DFT results

| Compound | Case | Method | Remark | Gibbs energy of reaction at 25 °C [kJ/mol] |
|---|---|---|---|---|
| the aqueous reaction HF + [SiH2(BH3)(SiH2OH)]⁻ → SiH2F(OH) + [SiH3(BH3)]⁻ | undissociated molecules at 1 mol/L in pure water, no explicit solvent | r2SCAN-D4/SMD//B3LYP-D4 | ωB97M-V favors borates' fluorination far too much, to judge by measurements; the continuum hydrates HF too weakly; continuum solvation is poor at so high a charge | -142.2 |